How well do first-principles methods describe Sm3CuSnS7 (P63)?

Density: calculated: r2SCAN 5.34 g/cm³ | experiment: 5.49 g/cm³ (hexagonal, calculated from X-ray cell)